Compound  Space group  Case  Theory  Unit cell dimension a [angstrom]  Lattice parameter b [angstrom]  Length of lattice vector c [angstrom]  Mass per unit volume [g/cm³]  Mean nearest-neighbor separation [angstrom]  Distance from tantalum to the closest atom in its first coordination shell [angstrom]
monoclinic Co6CuRhTa4  Cm  at 1.5 GPa  PBEsol  8.353  4.752  7.649  13.60  2.464  2.662